First-principles data

- clean Mo(110), reaction Mo(C6H6)2 → C12H11Mo* + H* (by C-H scission) at a full inhibitor layer of (dimethylamino)trimethylsilane (bound by SiMe3(NMe2) → SiC5H14N* + ½ H2; 2.0 per nm²), supercell area 1.54 nm², p$_{gas}$ = 10 Pa: transition-state theory on rev-vdW-DF2//r2SCAN+rVV10 (remark: not checked against measurements; a structure isn't fully relaxed; an unconfirmed saddle; assumes that the H is carried off; the inhibitors move aside, over an unknown barrier; with estimated vibrations) log₁₀ of the net reaction rate per surface site (s⁻¹) at 150 °C, side reactions ignored -5.1, log₁₀ of the net reaction rate per surface site (s⁻¹) at 250 °C, side reactions ignored -4.3, log₁₀ of the net reaction rate per surface site (s⁻¹) at 350 °C, side reactions ignored -3.7
- amorphous HfO2 with 6.7 OH per nm², reaction O-[C3H9Si]* + Ru(EtCp)2 → O-Ru(EtCp)* + [C3H9Si]EtCp (Ru(EtCp)2 = bis(ethylcyclopentadienyl)ruthenium) at a full inhibitor layer of (dimethylamino)trimethylsilane (bound by SiMe3(NMe2) + H* → SiC3H9* + C2H7N; 2.5 per nm²), less one molecule per cell,, 1.19 nm² cell, gas at 10 Pa: transition-state theory on r2SCAN+rVV10 (remark: not checked against measurements; a higher saddle may lie on the way; an unconfirmed saddle; one patch of a glass that a learned potential made; with estimated vibrations) log₁₀ of the net reaction rate per surface site (s⁻¹) at 150 °C, side reactions ignored -42.8, log₁₀ of the net reaction rate per surface site (s⁻¹) at 250 °C, side reactions ignored -35.0, log₁₀ of the net reaction rate per surface site (s⁻¹) at 350 °C, side reactions ignored -29.6
- hydroxylated m-ZrO$_2$(-111) surface (4.5 bridging OH/nm²), reaction O-H* + Ru(EtCp)2 → O-Ru(EtCp)* + EtCpH (Ru(EtCp)2 = bis(ethylcyclopentadienyl)ruthenium) at a full inhibitor layer of bis(dimethylamino)dimethylsilane (bound by SiMe2(NMe2)2 + H* → SiC4H12N* + C2H7N; 2.3 per nm²), supercell area 1.33 nm², p$_{gas}$ = 10 Pa: transition-state theory on rev-vdW-DF2//r2SCAN+rVV10 (remark: not checked against measurements; from a constrained structure, not a true saddle; the final products' energy is unknown; the reference layer relaxed to a lower form; with estimated vibrations) log₁₀ of the net reaction rate per surface site (s⁻¹) at 150 °C, side reactions ignored -78.3, log₁₀ of the net reaction rate per surface site (s⁻¹) at 250 °C, side reactions ignored -63.7, log₁₀ of the net reaction rate per surface site (s⁻¹) at 350 °C, side reactions ignored -53.8
- bare Co(0001), reaction CoCp2 → C10H9Co* + H* (by C-H scission; CoCp2 = bis(cyclopentadienyl)cobalt) at a full inhibitor layer of (dimethylamino)trimethylsilane (bound by SiMe3(NMe2) → SiC5H14N* + ½ H2; 2.0 per nm²), less one molecule per cell,, 1.47 nm² cell, gas at 10 Pa: transition-state theory on r2SCAN+rVV10 (remark: not checked against measurements; assumes that the H is carried off; its electronic state is in doubt; with estimated vibrations) log₁₀ of the net reaction rate per surface site (s⁻¹) at 150 °C, side reactions ignored 4.3, log₁₀ of the net reaction rate per surface site (s⁻¹) at 250 °C, side reactions ignored 4.2, log₁₀ of the net reaction rate per surface site (s⁻¹) at 350 °C, side reactions ignored 4.1
- a-Si$_3$N$_4$ with an areal density of 4.3 per nm² for NH$_2$ and 4.3 per nm² for NH, reaction [C5H7O2]* + HfCp2Cl2 → Cl* + [C5H7O2]Hf(C5H5)2Cl (HfCp2Cl2 = dichlorobis(cyclopentadienyl)hafnium) at a full inhibitor layer of acetylacetone (enol) (bound by Hacac + NH2* → C5H7O2* + NH3; 3.4 per nm²), supercell area 1.16 nm², p$_{gas}$ = 10 Pa: transition-state theory on optB88-vdW//r2SCAN+rVV10 (remark: not checked against measurements; from a constrained structure, not a true saddle; its edge-sharing tetrahedra may be unusually reactive; one patch of a glass that a learned potential made; the final products' energy is unknown; the slab has a lower form; with estimated vibrations) log₁₀ of the net reaction rate per surface site (s⁻¹) at 150 °C, side reactions ignored -59.5, log₁₀ of the net reaction rate per surface site (s⁻¹) at 250 °C, side reactions ignored -48.6, log₁₀ of the net reaction rate per surface site (s⁻¹) at 350 °C, side reactions ignored -41.2
- clean Ru(0001), reaction [C4H9S]* + Hf(OiPr)4 → OiPr* + [C4H9S]Hf(OiPr)3 (Hf(OiPr)4 = tetraisopropoxohafnium) at a full inhibitor layer of butanethiol (bound by BuSH → C4H9S* + ½ H2; 5.7 per nm²), supercell area 1.57 nm², p$_{gas}$ = 10 Pa: transition-state theory on optB88-vdW//r2SCAN+rVV10 (remark: not checked against measurements; a structure isn't fully relaxed; a surface atom is drawn up, over an unknown barrier; an inhibitor lifts off the surface, over an unknown barrier; from a constrained structure, not a true saddle; the final products' energy is unknown; with estimated vibrations) log₁₀ of the net reaction rate per surface site (s⁻¹) at 150 °C, side reactions ignored -69.7, log₁₀ of the net reaction rate per surface site (s⁻¹) at 250 °C, side reactions ignored -57.3, log₁₀ of the net reaction rate per surface site (s⁻¹) at 350 °C, side reactions ignored -48.8
- clean W(110), reaction HfCl4 → HfCl3* + Cl* at a full inhibitor layer of butanoic acid (bound by nPrCOOH → C4H7O* + O* + ½ H2; 4.0 per nm²), less one molecule per cell,, supercell area 1.48 nm², p$_{gas}$ = 10 Pa: transition-state theory on r2SCAN+rVV10 (remark: not checked against measurements; from a constrained structure, not a true saddle; the inhibitors move aside, over an unknown barrier; the product can fall back, so it assumes a further step that takes 1 s; with estimated vibrations) log₁₀ of the net reaction rate per surface site (s⁻¹) at 150 °C, side reactions ignored 4.0, log₁₀ of the net reaction rate per surface site (s⁻¹) at 250 °C, side reactions ignored 3.5, log₁₀ of the net reaction rate per surface site (s⁻¹) at 350 °C, side reactions ignored 3.1
- amorphous SiO$_2$ with 4.1 OH per 100 Å² of surface, reaction O-H* + Ru(EtCp)2 → O-Ru(EtCp)* + EtCpH (Ru(EtCp)2 = bis(ethylcyclopentadienyl)ruthenium) at a full inhibitor layer of pivalic acid (bound by tBuCOOH + OH* → C5H9O2* + H2O; 2.8 per nm²), less one molecule per cell,, supercell area 1.45 nm², p$_{gas}$ = 10 Pa: transition-state theory on rev-vdW-DF2//r2SCAN+rVV10 (remark: not checked against measurements; an unconfirmed saddle; one patch of a glass that a learned potential made; the separated products may be too high; the slab has a lower form; with estimated vibrations) log₁₀ of the net reaction rate per surface site (s⁻¹) at 150 °C, side reactions ignored -21.2, log₁₀ of the net reaction rate per surface site (s⁻¹) at 250 °C, side reactions ignored -16.9, log₁₀ of the net reaction rate per surface site (s⁻¹) at 350 °C, side reactions ignored -14.1